Within ωB97X-D3(BJ), MoOCl3 + BH3 → MoH(BH2O)Cl3 (addition, gas phase) is found to have a net charge on the Mo atom in reactant 1 by Hirshfeld partitioning of 0.76 e, a length of the reacting B–H bond in the second reactant of 1.20 Å, a Mayer bond order of the second reactant's reacting boron–hydrogen bond of 0.98 and a Hirshfeld charge of the boron atom in the second reactant of 0.18 e. Within ωB97X-D3(BJ), the gas-phase oxidative addition MoCp2 + CH4 → MoH(CH3)Cp2 is found to have a net charge on the Mo atom in reactant 1 by Hirshfeld partitioning of 0.36 e, a length of the reacting C–H bond in the second reactant of 1.10 Å, a Mayer bond order of the second reactant's reacting carbon–hydrogen bond of 1.00 and a Hirshfeld charge of the carbon atom in the second reactant of -0.17 e. Within ωB97X-D3(BJ), MoO2Br2 + NH3 → MoO(NH2)(OH)Br2 (addition, gas phase) is found to have a net charge on the Mo atom in reactant 1 by Hirshfeld partitioning of 0.83 e, a length of the reacting H–N bond in the second reactant of 1.01 Å and a Mayer bond order of the second reactant's reacting hydrogen–nitrogen bond of 1.00. the gas-phase reaction Mo(cyclo[CH2CHCHCHCHCHCH])(CO)2 + B(OH)(OSiH3)2 → MoH(cyclo[CH2CHCHCHCHCHCH])(OB(OSiH3)2)(CO)2 (second reactant: a molecular model of boron's hydroxyl; surface modeled: silica) was studied in ωB97X-D3(BJ), where its net charge on the Mo atom in reactant 1 by Hirshfeld partitioning equals 0.37 e, its length of the reacting H–O bond in the second reactant equals 0.96 Å and its Mayer bond order of the second reactant's reacting hydrogen–oxygen bond equals 0.91. Within ωB97X-D3(BJ), the gas-phase reaction MoOF4 + SiF(OH)(OSiH3)2 → Mo(OSiF(OSiH3)2)(OH)F4 (second reactant: a molecular model of a silanol beside a fluoride; surface modeled: silica) is found to have a net charge on the Mo atom in reactant 1 by Hirshfeld partitioning of 1.13 e, a length of the reacting H–O bond in the second reactant of 0.96 Å and a Mayer bond order of the second reactant's reacting hydrogen–oxygen bond of 0.93. Within ωB97X-D3(BJ), the gas-phase reaction MoOCl4 + SiCl(OSiH3)3 → Mo(OSi(OSiH3)3)Cl5 (second reactant: a molecular model of a chloride; surface modeled: silica) is found to have a net charge on the Mo atom in reactant 1 by Hirshfeld partitioning of 0.82 e, a length of the reacting Si–Cl bond in the second reactant of 2.06 Å, a Mayer bond order of the second reactant's reacting silicon–chlorine bond of 1.12 and a Hirshfeld partial charge on Si at the reaction site of the second reactant of 0.57 e. MoOCl4 + SiH2Cl2 → Mo(SiH2ClO)Cl5 (addition, gas phase) was studied in ωB97X-D3(BJ), where its net charge on the Mo atom in reactant 1 by Hirshfeld partitioning equals 0.82 e, its length of the reacting Si–Cl bond in the second reactant equals 2.04 Å, its Mayer bond order of the second reactant's reacting silicon–chlorine bond equals 1.18 and its Hirshfeld charge of the silicon atom in the second reactant equals 0.35 e. the gas-phase reaction MoOF4 + C6H5OH → Mo(OC6H5)(OH)F4 (second reactant: a molecular model of a phenolic hydroxyl; surface modeled: an oxidised carbon mask, or a resist) was studied in ωB97X-D3(BJ), where its net charge on the Mo atom in reactant 1 by Hirshfeld partitioning equals 1.13 e, its length of the reacting H–O bond in the second reactant equals 0.96 Å and its Mayer bond order of the second reactant's reacting hydrogen–oxygen bond equals 0.96. Within ωB97X-D3(BJ), MoO2Cl2 + BCl3 → MoO(BCl2O)Cl3 (addition, gas phase) is found to have a net charge on the Mo atom in reactant 1 by Hirshfeld partitioning of 0.89 e, a length of the reacting B–Cl bond in the second reactant of 1.74 Å, a Mayer bond order of the second reactant's reacting boron–chlorine bond of 1.33 and a Hirshfeld charge of the boron atom in the second reactant of 0.16 e.